DFT results

## Ta4ReWCr2 in Pmm2
HSE results
electronic DOS in a window of about ±0.4 eV centered on the Fermi energy: 0.573 states/eV per atom